{"formula": "amorphous InGaZnO4", "case": "O atom (of a hydroxyl; neighbours Zn at 1.94 Å (which has 4 O), In at 2.14 Å (6 O), Zn at 2.14 Å (5 O); H at 0.986 Å; 0.99 Å from the defect) at interstitial H (charge +1; as a hydroxyl; nearest metals In at 2.4 Å, Zn at 2.5 Å, Zn at 2.6 Å, In at 2.6 Å and Ga at 2.7 Å), 1 eV broadening, energy scale calibrated to ZnO's measured peak", "xc": "r2SCAN with a full core hole", "remark": "such values missed their lab check; a learned potential made the glass", "onset of the O K-edge absorption (where the cross-section reaches 0.25 Mb) [eV]": 534.05, "centroid of the O K-edge absorption (over 528 to 548 eV) [eV]": 539.53, "peak energy of the O K-edge absorption (1st of 2 peaks) [eV]": 536.0, "peak energy of the O K-edge absorption (2nd of 2 peaks) [eV]": 538.3}